DFT results

CoSn₄ (space group #125), (001)-plane biaxial strain: +0.5% by DFT (PBEsol) -> strain normal to the (001) plane -0.186 %
D023 MnPd₃ (space group #139), (001)-plane biaxial strain: -1.5% by r2SCAN meta-GGA -> strain normal to the (001) plane 2.171 %
Sn₄Ta₄TeSe₃ (space group #107), (001)-plane biaxial strain: -1% by r2SCAN+D3(BJ) -> strain normal to the (001) plane 0.405 %
CuCdGe₂As₄ (space group #82), (001)-plane biaxial strain: -2.4% by r2SCAN meta-GGA -> strain normal to the (001) plane 3.030 %
Co₂NiGa₃ (space group #123), (001)-plane biaxial strain: -1% by r2SCAN meta-GGA -> strain normal to the (001) plane 1.734 %
RuCoSi (space group #129), (001)-plane biaxial strain: -1.5% by DFT (PBEsol) -> strain normal to the (001) plane 1.275 %
YbMn₂Ge₂ (space group #139), (001)-plane biaxial strain: -1.6% by r2SCAN meta-GGA (remark: not the ground state) -> strain normal to the (001) plane 1.020 %
La₄O₃ (space group #139), (001)-plane biaxial strain: +0.5% by r2SCAN meta-GGA -> strain normal to the (001) plane -0.506 %
CaFeNiSi2 (space group I-4m2), -2% biaxial strain in the (001) plane by r2SCAN meta-GGA -> strain normal to the (001) plane 1.644 %
Fe₃Pt₁₂Al (space group #123), (001)-plane biaxial strain: +0.75% by DFT (PBEsol) -> strain normal to the (001) plane -0.878 %
scheelite-type KTcO4 (space group I41/a), -0.8% biaxial strain in the (001) plane by DFT (PBEsol) -> strain normal to the (001) plane 0.717 %
Zr₄TaN₄ (space group #87), (001)-plane biaxial strain: +1% by r2SCAN meta-GGA -> strain normal to the (001) plane -0.458 %
RuIrNi3Al5 (space group P4mm), +2% biaxial strain in the (001) plane by r2SCAN meta-GGA -> strain normal to the (001) plane -2.361 %
Eu₄Sb₂O (space group #139), (001)-plane biaxial strain: +0.8% by DFT (PBEsol) -> strain normal to the (001) plane -0.477 %
Pd₂Ge (space group #129), (001)-plane biaxial strain: -1.2% by r2SCAN meta-GGA -> strain normal to the (001) plane 1.006 %
Ti₄TaAl₅ (space group #123), (001)-plane biaxial strain: -1.6% by r2SCAN meta-GGA -> strain normal to the (001) plane 1.525 %